DFT results

[r²SCAN] CaLaIn in P3m1: reflectance (λ = 450 nm) = 47 %, reflectance (λ = 550 nm) = 54 %, reflectance (λ = 633 nm) = 56 %, reflectance (λ = 650 nm) = 56 %
[r²SCAN] NbPt4Be3 in P4/mmm, tetragonal: reflectance (λ = 450 nm) = 52 %, reflectance (λ = 550 nm) = 55 %, reflectance (λ = 633 nm) = 58 %, reflectance (λ = 650 nm) = 59 %
[r²SCAN] Ba2InGa3Al4 in P-4m2, tetragonal: reflectance (λ = 450 nm) = 63 %, reflectance (λ = 550 nm) = 59 %, reflectance (λ = 633 nm) = 58 %, reflectance (λ = 650 nm) = 58 %
[r²SCAN] CaAg2TeS4 in Imma, orthorhombic: reflectance (λ = 450 nm) = 55 %, reflectance (λ = 550 nm) = 49 %, reflectance (λ = 633 nm) = 42 %, reflectance (λ = 650 nm) = 43 %
[r²SCAN] Ru4PdGa5 in P4/mmm, tetragonal: reflectance (λ = 450 nm) = 44 %, reflectance (λ = 550 nm) = 39 %, reflectance (λ = 633 nm) = 36 %, reflectance (λ = 650 nm) = 37 %
[r²SCAN] CaLaInAl in F-43m, cubic: reflectance (λ = 450 nm) = 69 %, reflectance (λ = 550 nm) = 69 %, reflectance (λ = 633 nm) = 62 %, reflectance (λ = 650 nm) = 61 %
[r²SCAN] La4Ni2GaGe4 in C2/m, monoclinic: reflectance (λ = 450 nm) = 48 %, reflectance (λ = 550 nm) = 50 %, reflectance (λ = 633 nm) = 52 %, reflectance (λ = 650 nm) = 52 %
[r²SCAN] Zr4CN3 in R-3m, rhombohedral: reflectance (λ = 450 nm) = 18 %, reflectance (λ = 550 nm) = 68 %, reflectance (λ = 633 nm) = 88 %, reflectance (λ = 650 nm) = 89 %
[r²SCAN] Mg3Ni4Ga2 in C2/m, monoclinic: reflectance (λ = 450 nm) = 44 %, reflectance (λ = 550 nm) = 56 %, reflectance (λ = 633 nm) = 61 %, reflectance (λ = 650 nm) = 62 %
[r²SCAN] Zr2Zn3Sn in Fmmm, orthorhombic: reflectance (λ = 450 nm) = 43 %, reflectance (λ = 550 nm) = 46 %, reflectance (λ = 633 nm) = 50 %, reflectance (λ = 650 nm) = 50 %
[r²SCAN] SrMg2Au3 in Cmcm, orthorhombic: reflectance (λ = 450 nm) = 60 %, reflectance (λ = 550 nm) = 66 %, reflectance (λ = 633 nm) = 67 %, reflectance (λ = 650 nm) = 68 %
[r²SCAN] Mg3Au4Al2 in C2/m: reflectance (λ = 450 nm) = 66 %, reflectance (λ = 550 nm) = 65 %, reflectance (λ = 633 nm) = 70 %, reflectance (λ = 650 nm) = 72 %
[r²SCAN] MgTi3N in Cmcm, orthorhombic: reflectance (λ = 450 nm) = 48 %, reflectance (λ = 550 nm) = 53 %, reflectance (λ = 633 nm) = 55 %, reflectance (λ = 650 nm) = 56 %
[r²SCAN] Zn11GaSn in C2/m: reflectance (λ = 450 nm) = 88 %, reflectance (λ = 550 nm) = 87 %, reflectance (λ = 633 nm) = 87 %, reflectance (λ = 650 nm) = 87 %
[r²SCAN] Ca5ZnIn4 in P4/mmm, tetragonal: reflectance (λ = 450 nm) = 58 %, reflectance (λ = 550 nm) = 57 %, reflectance (λ = 633 nm) = 62 %, reflectance (λ = 650 nm) = 63 %
[r²SCAN] MgIr2Sn in P4/mmm, tetragonal: reflectance (λ = 450 nm) = 46 %, reflectance (λ = 550 nm) = 49 %, reflectance (λ = 633 nm) = 50 %, reflectance (λ = 650 nm) = 50 %
[r2SCAN+rVV10] La2SeCl2 in R-3m, rhombohedral: reflectance (λ = 450 nm) = 26 %, reflectance (λ = 550 nm) = 31 %, reflectance (λ = 633 nm) = 31 %, reflectance (λ = 650 nm) = 29 %
[r²SCAN] WRhPd in Cmcm, orthorhombic: reflectance (λ = 450 nm) = 58 %, reflectance (λ = 550 nm) = 60 %, reflectance (λ = 633 nm) = 59 %, reflectance (λ = 650 nm) = 59 %
[r²SCAN] SrPd2Ge in R-3m: reflectance (λ = 450 nm) = 45 %, reflectance (λ = 550 nm) = 48 %, reflectance (λ = 633 nm) = 60 %, reflectance (λ = 650 nm) = 65 %
[r²SCAN] Ni2CuSb in Fm-3m, cubic: reflectance (λ = 450 nm) = 49 %, reflectance (λ = 550 nm) = 42 %, reflectance (λ = 633 nm) = 27 %, reflectance (λ = 650 nm) = 27 %
[r²SCAN] ZnGa in P4/mmm, tetragonal: reflectance (λ = 450 nm) = 90 %, reflectance (λ = 550 nm) = 89 %, reflectance (λ = 633 nm) = 87 %, reflectance (λ = 650 nm) = 87 %
[r²SCAN] Pd8AuIn2 in C2/m: reflectance (λ = 450 nm) = 54 %, reflectance (λ = 550 nm) = 59 %, reflectance (λ = 633 nm) = 62 %, reflectance (λ = 650 nm) = 63 %
[r²SCAN] CaRh6Si4 in P-6m2, hexagonal: reflectance (λ = 450 nm) = 49 %, reflectance (λ = 550 nm) = 54 %, reflectance (λ = 633 nm) = 53 %, reflectance (λ = 650 nm) = 53 %
[r²SCAN] SrCaPt10 in Pmmm, orthorhombic: reflectance (λ = 450 nm) = 61 %, reflectance (λ = 550 nm) = 64 %, reflectance (λ = 633 nm) = 64 %, reflectance (λ = 650 nm) = 64 %